the aqueous cleavage of the Si-O bond of Si(OH)3-OHf(OH)3 (a cluster model of a silicate of Hf) by HF2⁻, 3 further explicit waters, etchant at 1 mol/L, associative path; LC-ωPBE-D3(BJ)/SMD//B3LYP-D4 (remark: this method missed its lab check; the metal has fewer neighbors than in many solids, so may react far more easily than its film; the metal may hold too few waters; forms with a further bridge, which can be much lower, were left out); free energy of activation ΔG_act (25 °C, max. rise from reactants or any prior minimum): 62.8 kJ/mol; decadic logarithm of the Eyring–Polanyi rate per bond in s⁻¹ at 25 °C with etchant at 1 mol dm⁻³: 1.8
AlN (P63mc) with C on 1.39% of the Al sites (6.7×10²⁰ cm⁻³), periodic array of neutral dopants, at the undoped r2SCAN lattice, site symmetry m, no spin-orbit coupling; LAK on r2SCAN geometries (remark: not checked against measurements; another form is close in energy, and other methods may prefer it); calculated average energy of the spin-majority C p gap state, referenced to the valence-band maximum: 2.76 eV; calculated E − E_V at the bottom of the majority-spin C p gap level: 2.74 eV; calculated upper edge of the majority-spin carbon p level in the band gap above the valence-band maximum: 2.76 eV; filling fraction of the majority-spin C p impurity level within the gap: 100 %; on-site C contribution to the majority-channel C p state in the forbidden gap: 51 %
wurtzite ZnO in P63mc, interstitial Pt; r²SCAN; Bader charge on Pt for defect charge state q = +1: 0.25 e; Bader charge on Pt for defect charge state q = 0: -0.12 e
Re in P63/mmc, freestanding NW (wire axis ∥ [2-1-10], D = 1.25 nm), 23-atom repeat unit, axial transport at 300 K; PBEsol + non-self-consistent spin-orbit coupling on rescaled r2SCAN geometries (remark: not checked against measurements); ballistic conductance: 16.7 G₀; G_ballistic/A: 1.07 ×10¹⁵ S/m²; ballistic conductance per area normalized to the bulk value: 1.10; conductivity ratio σ/σ_bulk assuming equal, constant relaxation times: 0.855
interstitial H near the interface of nitrided SiO2 on 4H-SiC(11-20), 2.1 Å into the amorphous SiO2 from interface 1, bonded to 1 N at charge +1, bonded to 1 Si at charge -1; HISS (remark: one site in one model; shallow levels aren't counted; its depth differs with its charge); equilibrium charge state for E_F = E_VBM of 4H-SiC: 1 e; thermodynamically stable charge state with the Fermi level at the 4H-SiC CBM: -1 e
NH_ads → H_ads + N_ads on RuAl(110), Al/Ru-terminated; harmonic transition-state theory on optB88-vdW//rev-vdW-DF2 (remark: the same calculation in rev-vdW-DF2 missed its lab check on barriers); log₁₀ of the forward rate constant k_f (s⁻¹) at 200 °C: 1.2; log₁₀ of the forward rate constant k_f (s⁻¹) at 300 °C: 3.4; log₁₀ of the forward rate constant k_f (s⁻¹) at 400 °C: 4.9; log10 of the reverse rate constant in s⁻¹ at 300 °C, per site at unit coverages: 1.4
Ga DB backed by three N atoms near the interface of SiO2 with the polar faces of GaN, 0.7 Å into the GaN from interface 1, the Ga face, (0001), of GaN against SiO2, total charge 0, reaction: Ga• + HF → Ga-F + H; RPBE (remark: one path at one site in one model; not checked against measurements); ΔE(∞), reactants and products each at infinite separation: 1.18 eV
cubic BN, point defect B_i, N↑ − N↓ equivalent to 0 μB at q = +1 and 1 μB at q = 0, higher-lying local minimum at q = 0; DD-r2SCAN; transition level ε(+/0) measured from the VBM: 4.89 eV; transition level ε(+/0) measured down from the CBM: 1.79 eV